reaction AlCpCl2* → AlCl2* + (Cp)* on Al/Sc-terminated Al3Sc(111) | r2SCAN+rVV10//rev-vdW-DF2 (remark: this method puts whole depositions too far uphill) | reaction energy at infinite separation of the adsorbed species -0.68 eV
transition state of the gas-phase reaction HfCpCl3 + SiF(OSiH3)3 → HfCl3F + Si(OSiH3)3(cyclo[CHCHCHCHCH]), singlet path; second reactant: a molecular model of a fluoride; surface modeled: silica | ωB97X-D3(BJ) | r(Hf–C) for the bond being broken 2.47 Å | Mayer bond order of the breaking Hf–C bond 1.01 | r(Si–F) for the bond being broken 1.80 Å | Mayer bond order of the breaking Si–F bond 0.58 | bond-forming Hf···F distance 2.11 Å | MBO(Hf···F) for the bond being formed 0.41
alpha-Al2O3 in R-3c, Ce on Al's site, charge +1 | PBEsol | smallest eigenvalue of the on-site force-constant matrix of Ce 16.0 eV/Å² | intermediate principal value of the onsite force-constant tensor Φ$_{ii}$ of the cerium atom 34.1 eV/Å² | on-site force constant of Ce along the stiffest direction 34.1 eV/Å²
(101)-oriented SiO$_{2}$ in the alpha-cristobalite phase with 4.9 surface F atoms per nm², etch step (*O)3SiF + CH3F(g) → (*O)2SiF2 + *OCH3 (CH3F breaking the Si-O back bond), 1.63 nm² surface cell | r2SCAN+rVV10 | ZPE correction to the activation energy from the adsorbed state -0.05 eV | ZPE correction to the transition-state energy relative to the separated reactants -0.03 eV | ZPE(adsorbed reactant state) − ZPE(separated reactants) 0.03 eV | zero-point energy difference, product minus isolated reactants 0.07 eV
Cu$_{3}$Al in Pmmn, #59, 0.2 at.% off stoichiometry on the Cu-rich side, lattice constants a < b | PBEsol + dilute-defect thermodynamics (remark: the same calculation in r2SCAN missed its lab check on diffusion in compounds; a lower path may exist) | total effective activation energy Q$_{a}$ for diffusion parallel to the a axis by the Al antisite/vacancy defect pair at 300 °C, sum of formation and migration terms 2.69 eV | effective E$_{a}$ of diffusion by the divacancy mechanism at 300 °C, a direction, sum of formation and migration energies 3.30 eV
InGaZnO$_{4}$ in the amorphous phase, Ga atom (neighbours O at 1.82, 1.85, 1.86 and 1.88 Å; nearest metal Ga at 2.85 Å; 4.36 Å from the defect) at an O vacancy (charge +1; the missing O was bonded to 1 In, 1 Ga and 1 Zn; nearest metals Ga at 1.8 Å, In at 2.1 Å, Zn at 2.7 Å, Zn at 3.0 Å and Ga at 3.4 Å) | HSE06 on r2SCAN geometries (remark: not checked against measurements; a learned potential made the glass; this method's Ga and In couplings were 30 to 70% too small in two measured radicals; the isotropic part lacks core polarization; this form is never the stable one in HSE06) | isotropic hyperfine parameter for ⁶⁹Ga 74.2 MHz | smallest-magnitude principal component of the ⁶⁹Ga HFC tensor 70.2 MHz | ⁶⁹Ga hyperfine coupling A$_{yy}$ (intermediate-magnitude principal value) 70.7 MHz | principal value of A(⁶⁹Ga) with the largest magnitude 81.7 MHz
monoclinic HfO$_{2}$ in P2$_{1}$/c, #14, N substitutional on O (NO), 3-fold Hf-coordinated O site, mean distance 2.08 Å, total magnetic moment 1 μB for q = +6 and 0 μB for q = +5, metastable configuration for q = +5 | r2SCAN (remark: it has rearranged away from the named sites; an unsure charge correction; one charge would lose its carrier to a band; the host itself traps this carrier about as well; this method missed its lab check) | trap level E$_{t}$ − E$_{v}$ (6+/5+) -0.36 eV | trap depth E$_{c}$ − E$_{t}$ (6+/5+) 4.95 eV
bare tungsten(110), reaction Mo(CO)6 → Mo(CO)5* + CO* at a full inhibitor layer of benzotriazole (bound by benzotriazole → C6H5N3*; 2.0 per nm²), in-plane cell area 1.48 nm², pressure of the gas 10 Pa | transition-state theory on optB88-vdW//r2SCAN+rVV10 (remark: not checked against measurements; from a constrained structure, not a true saddle; the product can fall back, so it assumes a further step that takes 1 s; with estimated vibrations) | log10 of the net rate per site in s⁻¹ at 150 °C, ignoring competing reactions 4.2 | log10 of the net rate per site in s⁻¹ at 250 °C, ignoring competing reactions 1.8 | log10 of the net rate per site in s⁻¹ at 350 °C, ignoring competing reactions -1.0
EtOH adsorbed on bare Ir(111), coverage 0.98 per nm², intact | rev-vdW-DF2 | d$_{min}$(O_ads-Ir_surf) 2.28 Å
Al(111) with 8.2 H per nm² on its terrace, etch step *AlH + *H → AlH2(g) (the Al is an adatom, and takes H from the terrace), 1.10 nm² cell | r2SCAN+rVV10 | r(Al-H) at the TS, bond formed 2.39 Å | Al–H separation at the saddle point (shortest of 3 bonds broken in the reaction) 1.75 Å | length of the longest of 3 scissile Al-H bonds in the transition-state geometry 3.05 Å | lower bound on ν‡, the imaginary frequency at the saddle point 718 cm-1
gas-phase dissociation B2Br4⁻ → BBr2⁻ + BBr2, parent molecule: diboron tetrabromide | ωB97M-V//ωB97X-D3(BJ) (remark: not checked against measurements) | reaction energy for dissociation at 0 K 4.84 eV
HfZrO4 in Pc, K migration by the interstitial mechanism, an ordered alloy, path: the lowest for long-range travel along one line, charge +1 | r2SCAN (remark: a rival form or path lies close; not checked against measurements) | volume of migration, defined as +∂E$_{m}$/∂p 1.7 Å3 | biaxial strain sensitivity of the activation energy for migration, (001) plane, tension positive 81 meV/% | strain sensitivity of the diffusion (migration) barrier, ∂E$_{m}$/∂ε, uniaxial stress along [100], tension positive 53 meV/%
Si (001) 2x1 (clean surface), reaction NH3(g) → NH2* + H* (dissociative adsorption) at facing atoms of two dimer rows (bare Si and bare Si), 2.36 nm² supercell | RPBE//r2SCAN+rVV10 (remark: not checked against measurements; the path was followed in a higher electronic state) | E(product) − E(separated reactants) -1.38 eV
wurtzite GaN in P6$_{3}$mc, #186, complex of a Ge substitutional on Ga and a vacancy on the Ga sublattice (GeGa–VGa), charge 0, spin 1, about C1 symmetry, nucleus: Ga with 4 N at 1.93 to 1.96 Å, 3.33 Å from the atom with the most spin | r2SCAN on HSE06 geometries | nuclear quadrupole coupling constant (NQCC) of gallium-69 11.0 MHz | spin density integrated over the atom's Voronoi cell -0.006 electrons
MgO in Fm-3m, #225, Rh substitutional on Mg (RhMg), defect charge +1, concentration 1e20 cm⁻³, carrier-phonon scattering not included | r2SCAN + T-matrix and Boltzmann transport (remark: this method missed its lab check on dopants that give free carriers; the defect's scattering is probably a little low) | lattice thermal conductivity κ$_{L}$ at 300 K for a boundary mean free path of 20 nm 17.0 W m⁻¹ K⁻¹ | lattice thermal conductivity κ$_{L}$ at 300 K for a boundary mean free path of 100 nm 26.0 W m⁻¹ K⁻¹ | lattice thermal conductivity κ$_{L}$ at 300 K for a boundary mean free path of 1000 nm 34.1 W m⁻¹ K⁻¹
the reaction Ru(tmm)(CO)3* → Ru(CO)3* + tmm* on Al-terminated RuAl(100), tmm: trimethylenemethane | r2SCAN+rVV10//rev-vdW-DF2 (remark: this method puts whole depositions too far uphill) | reaction energy at infinite separation of the adsorbed species -2.73 eV